First-principles data

Nd2 Te3 (#62) by r2SCAN+rVV10 -> ΔE_f -1.7 eV atom⁻¹; vs measured: Nd2 Te3 (phase not stated): formation enthalpy -190 kcal/mol (298 K)
Br4 Mg1 Mn1 (#10) by r2SCAN+U+rVV10 -> ΔE_f -1.5 eV atom⁻¹
Ga4 La2 Pd1 Pt3 (#115) by r2SCAN -> ΔE_f -1.0 eV atom⁻¹
Cr5 W4 (#139) by r2SCAN -> ΔE_f 0.2 eV atom⁻¹
Ga1 Ge1 Sn1 Y2 (#59) by r2SCAN -> ΔE_f -0.7 eV atom⁻¹
Heusler LaAu₂In by r2SCAN -> ΔE_f -0.8 eV atom⁻¹
B2 Mo2 V1 (#127) by r2SCAN -> ΔE_f -0.6 eV atom⁻¹
Ba1 Ca1 Zn3 (#63) by r2SCAN -> ΔE_f -0.2 eV atom⁻¹
Ba3CaAu2 (C2/m) by r2SCAN -> ΔE_f -0.6 eV atom⁻¹
Rb5NaAs2 (P63/mmc) by r2SCAN+rVV10 -> ΔE_f -0.4 eV atom⁻¹
Y3PdO (Cmcm) by r2SCAN -> ΔE_f -1.6 eV atom⁻¹
BaCu2Ga2Al (Cmcm) by r2SCAN -> ΔE_f -0.4 eV atom⁻¹
Cr1 Cs2 Np2 Se6 (#12) by r2SCAN+rVV10 -> ΔE_f -1.5 eV atom⁻¹
Ba2PdH2S10O34 (P-1) by r2SCAN -> ΔE_f -1.5 eV atom⁻¹
Cu1 Pd1 Ta1 (#187) by r2SCAN -> ΔE_f -0.2 eV atom⁻¹
Gd1 K1 Mn1 Se3 (#63) by r2SCAN+rVV10 -> ΔE_f -1.6 eV atom⁻¹
Nb3 Pd2 Rh3 (#71) by r2SCAN -> ΔE_f -0.4 eV atom⁻¹
Mg2 N3 Ta1 (#36) by r2SCAN -> ΔE_f -1.3 eV atom⁻¹
Au1 Rh2 Sn2 (#127) by r2SCAN -> ΔE_f -0.3 eV atom⁻¹
Ca1 Fe4 Sn6 (#121) by r2SCAN -> ΔE_f 0.0 eV atom⁻¹
Co1 Cu1 Pd2 (#123) by r2SCAN -> ΔE_f 0.0 eV atom⁻¹
C2 O6 Pr1 Rb1 (#15) by r2SCAN -> ΔE_f -2.3 eV atom⁻¹
Br5 Cs2 Li1 Pb1 (#36) by r2SCAN+rVV10 -> ΔE_f -1.7 eV atom⁻¹
Ni1 Ti2 Zn2 (#129) by r2SCAN -> ΔE_f -0.3 eV atom⁻¹
B4 Nb1 V1 (#191) by r2SCAN -> ΔE_f -0.8 eV atom⁻¹
Ca1 Mn1 P2 Ru1 (#119) by r2SCAN -> ΔE_f -0.9 eV atom⁻¹
BaPr2Sc2O7 (P42/mnm) by r2SCAN -> ΔE_f -3.6 eV atom⁻¹
Cr11 Mo5 (#6) by r2SCAN -> ΔE_f 0.1 eV atom⁻¹
Co4 Fe1 Pt5 (#47) by r2SCAN -> ΔE_f -0.2 eV atom⁻¹
PdAu5Ga4 (C2/m) by r2SCAN -> ΔE_f -0.2 eV atom⁻¹
Cl5 Co1 Fr3 (#140) by r2SCAN+U+rVV10 -> ΔE_f -1.9 eV atom⁻¹
C1 Ni6 Sc2 (#123) by r2SCAN -> ΔE_f -0.3 eV atom⁻¹